Compound & Case & Theory & Remark & Result \\
\hline
Si(100)-(2×1), with one H on each dimer atom & etch step (*Ge)2(*GeH)SiF + HF(g) + H2O(g) → (*Ge)2SiF2 + *GeH2 + H2O(g) (HF breaking the Si-Ge dimer bond, with H2O as the proton's relay; Ge in place of three of the site's Si neighbours), 1.18 nm² cell & r2SCAN+rVV10 & the saddle covers only a later part of the step & silicon-fluorine distance in the transition-state geometry, for the bond that forms 1.67 Å; oxygen-hydrogen distance in the transition-state geometry, for the bond that forms 1.01 Å; germanium-hydrogen distance in the transition-state geometry, for the bond that forms 2.13 Å; fluorine-hydrogen distance in the transition-state geometry, for the bond that breaks 1.53 Å; oxygen-hydrogen distance in the transition-state geometry, for the bond that breaks 1.04 Å; silicon-germanium distance in the transition-state geometry, for the bond that breaks 3.30 Å \\
hydroxylated α-cristobalite SiO$_2$(101) (4.9 OH/nm², single silanols) & etch step (*O)Si(OH)3 + HF(g) → *OH + SiF(OH)3(g) (HF breaking the last Si-O back bond; once the site has reacted with 2 H2O), 1.63 nm² cell & r2SCAN+rVV10 & - & Si-F distance at the transition state (a bond that the reaction forms) 1.90 Å; O-H distance at the transition state (a bond that the reaction forms) 1.20 Å; fluorine–hydrogen separation in the transition state for the bond that breaks 1.17 Å; silicon–oxygen separation in the transition state for the bond that breaks 1.80 Å; TS imaginary frequency (lower bound) 709 cm^-1 \\
(100) surface of Si$_{0.5}$Ge$_{0.5}$ in the 2×1 reconstruction with one H at each end of every dimer & etch step (*Ge)(*GeH)(*Si)SiF + HF(g) → (*GeH)(*Si)SiF2 + *GeH (HF breaking the Si-Ge back bond), at the Si that starts bonded to F at 1.61, Si at 2.36, Ge at 2.39 and Ge at 2.46 Å, whose 2.39 Å bond breaks, 1.22 nm² cell & r2SCAN+rVV10 & one random arrangement of the alloy & Si-F distance at the transition state (a bond that the reaction forms) 1.93 Å; Ge-H distance at the transition state (a bond that the reaction forms) 1.89 Å; fluorine–hydrogen separation in the transition state for the bond that breaks 1.09 Å; silicon–germanium separation in the transition state for the bond that breaks 2.82 Å; TS imaginary frequency (lower bound) 552 cm^-1 \\